Calculations on Y2RuNi (P4/mmm, No. 123) with MACE-MPA-0 (machine-learned potential) yield an elastic stiffness constant C44 of 39.03 GPa, a Poisson's ratio from the Hill-averaged bulk and shear moduli of 0.294, a polycrystalline longitudinal elastic wave velocity vl of 4.585 km s⁻¹, a vt (polycrystal) of 2.477 km s⁻¹ and a Debye temperature from elastic wave velocities of 304.2 K.

With PET-MAD-S 1.6 (machine-learned potential), we obtain for BaAl3Si (I4mm, No. 107) an elastic stiffness constant C44 of 52.71 GPa, a maximum zone-centre phonon frequency ω_max of the modelled cell of 329.9 1/cm, a Poisson's ratio from the Hill-averaged bulk and shear moduli of 0.240, a polycrystalline longitudinal elastic wave velocity vl of 5.489 km s⁻¹, a vt (polycrystal) of 3.212 km s⁻¹ and a Debye temperature from elastic wave velocities of 376.9 K.

With MACE-MPA-0 (machine-learned potential), we obtain for Zr4AuGaN2 (P-6m2, No. 187) an elastic stiffness constant C44 of 65.13 GPa, a Poisson's ratio from the Hill-averaged bulk and shear moduli of 0.318, a polycrystalline longitudinal elastic wave velocity vl of 5.337 km s⁻¹, a vt (polycrystal) of 2.760 km s⁻¹ and a Debye temperature from elastic wave velocities of 361.9 K.

Calculations on YCuSTe (R-3m, No. 166) with HSE12 yield an elastic stiffness constant C44 of -2.16 GPa.

With PET-OMat-S (machine-learned potential), we obtain for La2Ni3Ge (R-3m, No. 166) an elastic stiffness constant C44 of 10.96 GPa, a Poisson's ratio from the Hill-averaged bulk and shear moduli of 0.400, a polycrystalline longitudinal elastic wave velocity vl of 3.702 km s⁻¹, a vt (polycrystal) of 1.509 km s⁻¹ and a Debye temperature from elastic wave velocities of 195.5 K.

Calculations on In2Al2PBi3 (P3m1, No. 156) with PET-MAD-S 1.6 (machine-learned potential) yield an elastic stiffness constant C44 of 17.88 GPa, a Poisson's ratio from the Hill-averaged bulk and shear moduli of 0.295, a polycrystalline longitudinal elastic wave velocity vl of 3.471 km s⁻¹, a vt (polycrystal) of 1.872 km s⁻¹ and a Debye temperature from elastic wave velocities of 196.0 K.

With PET-OMat-S (machine-learned potential), we obtain for ordered NaMgP0.5Sb0.5 (P4mm, No. 99) an elastic stiffness constant C44 of 14.94 GPa, a Poisson's ratio from the Hill-averaged bulk and shear moduli of 0.252, a polycrystalline longitudinal elastic wave velocity vl of 4.480 km s⁻¹, a vt (polycrystal) of 2.579 km s⁻¹ and a Debye temperature from elastic wave velocities of 292.9 K.

With SevenNet-l3i5 (machine-learned potential), we obtain for TiCu3Zn4 (P4/mmm, No. 123) (remark: doubtful: it relaxed to a cell whose proportions differ from the given one's by over 8%) an elastic stiffness constant C44 of 43.55 GPa, a Poisson's ratio from the Hill-averaged bulk and shear moduli of 0.392, a polycrystalline longitudinal elastic wave velocity vl of 4.494 km s⁻¹, a vt (polycrystal) of 1.893 km s⁻¹ and a Debye temperature from elastic wave velocities of 265.3 K.